Computed values

formula  system  method  remark  formation energy in the +5 charge state with the Fermi level at the valence band maximum [eV]
w-AlN  P interstitial defect (P(i)), using elemental reference phases for the atomic chemical potentials  HSE06  a lower state may be missing; an unsure finite-size correction; not checked against measurements  -1.34